Calculated properties

Compound; System; Theory; Remark; Result
a-GaZnO (Ga:Zn = 2:1); "O atom (bonded to 3 Ga; 2.56 Å from the defect) at interstitial H (charge -1; as H on metal; nearest metals Zn at 1.6 Å, Ga at 1.8 Å, Ga at 2.9 Å, Zn at 3.1 Å and Zn at 3.2 Å)"; DFT-r2SCAN; "such values missed their lab check; a learned potential made the glass; usually not the lowest form at this charge"; "¹⁷O QCC (C_Q) 5.75 MHz; asymmetry parameter η of the electric field gradient tensor 0.09"
uncoated TiN(100) substrate; ordered monolayer of the thiol C11H25NS (R-SH → RS* + ½ H2, R = 11-aminoundecyl), 4.48 × 10¹⁴ molecules/cm², 2 per cell; optB88-vdW on rev-vdW-DF2 geometries; "not checked against measurements; noisy by about 0.05 eV"; substrate workfunction (WF) before SAM deposition 3.19 eV
aqueous cleavage of the Si-O bond of Si(CH2CH2CF3)(OH)2-OSiH3 (a cluster model of a low-k film or a silane's monolayer) by acid hydrolysis with H3O⁺; 3 additional explicit H₂O, etchant at 1 mol L⁻¹, associative reaction path; ωB97M-V/SMD//B3LYP-D4; "this method missed its lab check; probably too high, as the hydronium must stay beside the bond"; "electronic energy of the reactant complex relative to the isolated reactants -35.8 kJ/mol; electronic energy ΔE of transition state 1 (2 hydrogen transfers and Si–O bond formation) referenced to the free reactants 18.3 kJ/mol; ΔEel(separated reactants → intermediate adduct) 12.9 kJ/mol; electronic energy of TS2 (Si-O bond cleavage and H transfer) relative to the separated reactants 23.3 kJ/mol; electronic energy ΔE of the product complex referenced to the free reactants -20.6 kJ/mol"
gas-phase conversion of SiH(CH3)2(NH2) to SiH(CH3)(NH2)2 via protonolysis by NH3 with release of CH4; -; CCSD(T)//ωB97X-D3(BJ); the same calculation in ωB97M-V missed its lab check on activation energies; 298 K activation enthalpy for the singlet channel measured from the separated-reactant asymptote 187.7 kJ/mol
monolayer HfSSe on monolayer HfSe2, Se-Hf-S from the bottom, in AbC AbC stacking; anion positions in capital letters, lowest plane first, strained to remove the lattice mismatch; optB86b-vdW; not checked against measurements; "electrostatic potential offset between vacuum plateaus (top minus bottom) 30.5 mV; in-plane rigid-layer mode frequency 16.1 cm^-1; ω_LBM (rigid layers) 29.0 cm^-1"
monoclinic hafnium oxide; complex of an In substitutional on Hf and a Nb substitutional on Hf (InHf–NbHf), charge +1, spin 1/2, about C1 symmetry, nucleus: Hf with 7 O at 2.04 to 2.20 Å, 2.14 Å from the atom with the most spin; PBEsol on HSE06 geometries; -; site spin magnetisation (Voronoi-cell integration) -0.011 electrons
Cu(acac)2 adsorbed on Al/Cu-terminated θ-CuAl2(101); acac: acetylacetonate; rev-vdW-DF2; some starts fell apart, so it may be short-lived; "shortest bond from adsorbate Cu to surface Cu 2.46 Å; shortest adsorbate-to-substrate Cu–Al bond distance 2.46 Å; shortest adsorbate-to-substrate O–Al bond distance 1.86 Å; longest C-C bond length in the adsorbate 1.49 Å; longest C-O bond length in the adsorbate 1.32 Å; intra-adsorbate Cu–O bond length 2.14 Å"
bare (111) slab of bixbyite-phase In2O3; "S atom (bonded to H and C, and to In of the surface; donating an H bond to O) of intact adsorbed EtSH, θ = 0.56 nm⁻²"; r²SCAN ΔSCF on r²SCAN+rVV10 geometries; "not checked against measurements; at best metastable, as a reacted form is lower"; "ΔBE(S 2p3/2) vs. S bonded to H and C in EtSH(g) -0.23 eV; initial-state part of the S 2p3/2 shift (relative to S bonded to H and C in gaseous EtSH) 1.59 eV; final-state (screening) part of the S 2p3/2 shift (relative to S bonded to H and C in gaseous EtSH) -1.82 eV"
the gas-phase protolysis MoHCl4 + H2 → MoH2Cl3 + HCl; -; PBE0-D3(BJ)//ωB97X-D3(BJ); "the same calculation in ωB97M-V missed its lab check on activation energies; a lower saddle may exist"; enthalpic barrier at 298 K from infinitely separated reactants along the doublet reaction path 84.6 kJ/mol
clean β-Si3N4(0001) surface; O atom (bonded to C and Al, and to Si of the surface) of intact adsorbed AlMe2(OiPr), θ = 0.67 nm⁻²; HSE06 ΔSCF on r²SCAN+rVV10 geometries; "not checked against measurements; the surface is metastable, as it has a lower form; at best metastable, as a reacted form is lower"; BE(O 1s) − BE(O 1s of O bonded to C and Al in AlMe2(OiPr) gas) 2.38 eV
gaseous IrCp(thf); name: (cyclopentadienyl)(tetrahydrofuran)iridium; G0W0@ωB97X-D3(BJ)//ωB97X-D3(BJ); "not checked against measurements; a ground state's spin is unsure"; binding energy of occupied level 31 counted down from the HOMO, degenerate levels counted once 32.7 eV
amorphous In-Ga-Zn-O (In:Ga:Zn = 2:1:3); "Ga atom (bonded to 5 O; to 4 O without the defect; 2.87 Å from the defect) at interstitial H (charge +1; as a hydroxyl; nearest metals Zn at 2.6 Å, Ga at 2.8 Å, In at 2.8 Å, In at 2.8 Å and Ga at 2.9 Å)"; DFT-r2SCAN; "not checked against measurements; a learned potential made the glass; includes a lasting rearrangement of the glass; without the cell's charged background, about 0.2 eV higher per unit of positive charge; with the core hole its sign may differ"; "initial-state gallium 1s core-electron binding energy minus its mean value in the film without defects -0.05 eV; initial-state gallium 1s core-electron binding energy minus that of the same atom without the defect 0.06 eV"
dissociation of adsorbed (CH3)3CNH2 to adsorbed CH3C(CH2)(CH3)NH2 and H on Ir(111) with 3.1 preadsorbed acetylacetonate ligands per nm²; 1.61 nm² cell, acac: acetylacetonate; harmonic transition-state theory on r²SCAN+rVV10//rev-vdW-DF2; "the same calculation in rev-vdW-DF2 missed its lab check on clean surfaces' barriers; the layer has a lower arrangement that the search missed; the layer rearranges into a higher form than its reference, and a lower one may exist; the search may have missed a lower arrangement of the layer; any barrier to entering the layer is left out; may be too fast, as any rise to the separated fragments isn't counted"; log10 of the probability of reaction per impinging gas molecule at 300 °C, provided the layer does not block it -4.7
(110)-oriented silicon in which every top surface atom carries one H atom; etch step (*Si)(*SiH)2Si• + CH2F2(g) → (*Si)(*SiH)2SiF + CH2F(g) (the dangling bond taking F from CH2F2), A_cell = 1.25 nm²; HSE06-D3(BJ)//r²SCAN+rVV10 with a CCSD(T) cluster correction; "this method missed its lab check on barriers; semilocal DFT tends to lower or remove radicals' barriers"; "reaction barrier measured from the adsorbed initial state 1.39 eV; transition state energy ETS referenced to the free reactants 1.26 eV; activation energy of the reverse reaction starting from the adsorbed products 1.97 eV; overall energy barrier (largest increase from any state to a subsequent one, including desorption) 1.39 eV"
zircon-type hafnium silicate; vanadium substitutional on Hf, charge +1, atom: O with 1 Si at 1.66 Å, 1 V at 1.96 Å and 1 Hf at 2.37 Å, 2.0 Å from the defect; DFT-r2SCAN; -; "net Bader charge on O in the ground state -1.35 e; O Bader charge variation ΔQ with respect to the perfect lattice 0.13 e"
elementary step Si3H8* → SiH3SiH2SiH2* + H* on NiSi(111) (Ni/Si termination, CH2CHCH2 precoverage 1.7 nm⁻²); slab cell with a surface area of 1.16 nm²; rev-vdW-DF2; "the saddle has no imaginary mode on a rigid slab; the saddle is mainly another motion than the bond's breaking"; "r(Si···H) of the scissile bond in the transition structure 1.52 Å; net atomic Bader charges summed over the adsorbate in the transition state -0.05 e; E_ZPE(TS) − E_ZPE(IS) -0.02 eV"
H-terminated Si0.5Ge0.5(100)-(2×1) with one H per dimer atom; etch step (*Ge)2(*SiH)Ge• + NF3(g) → (*Ge)2(*SiH)GeF + NF2(g) (the dangling bond taking F from NF3), A_cell = 1.22 nm²; HSE06-D3(BJ)//r²SCAN+rVV10; "not checked against measurements; one random arrangement of the alloy"; "energy change on adsorption of the intact reactant (negative if bound) -0.14 eV; reaction energy from separated reactants to separated products -2.27 eV; E(adsorbed products) − E(separated reactants) -2.40 eV; desorption energy E_des of the volatile product 0.13 eV"
the aqueous cleavage of the Si-O bond of Si(C(CH3)3)(CH3)2-OSiH3 (a cluster model of a silylated oxide or low-k film) by OH⁻; 3 further explicit waters, etchant at 1 mol/L, associative path; ωB97M-V/SMD//B3LYP-D4; this method missed its lab check; "electronic energy of the reactant complex relative to the isolated reactants -29.3 kJ/mol; electronic energy ΔE of the first TS (formation of the silicon-oxygen bond) with the isolated reactants as zero 15.0 kJ/mol; ΔEel(separated reactants → intermediate adduct) 2.6 kJ/mol; electronic energy ΔE of the second TS (rupture of the Si–O bond) measured from the separated reactants 7.0 kJ/mol; electronic energy ΔE of the product complex referenced to the free reactants -63.9 kJ/mol"
bare W(110); "surface W atom (bonded to 10 W, and to 2 C of the adsorbate; 0.2 Å above the adsorbate-free surface's top heavy atom) beside intact adsorbed HfCp(NMe2)3, coverage 0.88 per nm²"; r²SCAN on r²SCAN+rVV10 geometries; partly dissociated, with a bond stretched by over 18%; "W Bader charge (ground state) 0.23 e; Bader charge on core-ionised W, counting the hole's positive charge -0.33 e"
a-SiO2 between platinum (111) contacts; "Si atom (bonded to 4 O at 1.59 to 1.66 Å; 5.0 Å into the amorphous SiO2 from the electrode's outer plane) in a stack"; PBEsol ΔSCF on r²SCAN geometries; "atoms' shifts narrowly missed their lab check; one small model of the interface; the stack has a lower, rebuilt form; the oxide's binding energies are probably too high"; Si 2p XPS peak position in binding energy (EF = 0, calibrated to one measured peak) 102.61 eV
4H-silicon carbide; Pt substitutional on Si (PtSi), polytype: 4H, defect charge: +1, total spin: 1/2, Si site: hexagonal, approx. defect point group: Cs; DD-PBE0 on HSE06 geometries; -; "sum of C atomic spin populations 0.56 electrons; sum of Pt atomic spin populations 0.30 electrons; sum of Si atomic spin populations 0.14 electrons"
single gallium atom on the (100) face of iron; -; RPBE; the same calculation in r2SCAN+rVV10 missed its lab check on metal adatoms; adatom binding energy relative to the free atom (negative = bound) -2.971 eV
tetragonal (P42/nmc) phase of Hf0.75Zr0.25O2 doped with Ga on 12.5% of cation sites, with 3.12% of the O sites vacant for charge compensation; cell and ions relaxed to zero stress, single Hf21Zr7Ga4O62 SQS cell; r²SCAN+rVV10; the tetragonal cell is distorted, and is tetragonal only on average; "mean atomic charge of Ga from Bader analysis 1.98 e; mean atomic charge of Hf from Bader analysis 2.73 e; mean atomic charge of Zr from Bader analysis 2.69 e; mean atomic charge of O from Bader analysis -1.36 e"
the reaction Mo(acac)3* → Mo(CH3C(O)CC(CH3)O)(acac)2* + H* on Mo(110) precovered with 9.1 H per nm²; 1.75 nm² cell, acac: acetylacetonate; optB88-vdW//rev-vdW-DF2; the same calculation in rev-vdW-DF2 missed its lab check on clean surfaces' barriers; "Ea from the adsorbed reactant 0.74 eV; apparent activation barrier, referenced to the gas-phase reactant -4.58 eV; ΔEa,app (covered − clean), with gas-phase reference states 1.27 eV"